First-principles data

With r2SCAN+rVV10, we obtain for CF4 on fluorinated m-HfO2(-111), surface F density 18.3 × 10¹⁴ cm⁻² (non-dissociative adsorption, θ = 0.76 nm⁻²) (remark: the surface is metastable, as it has a lower form) a smallest interatomic distance between non-bonded adsorbate F and surface Hf atoms of 3.08 Å and a maximum change in C–F bond length upon adsorption of 0.022 Å.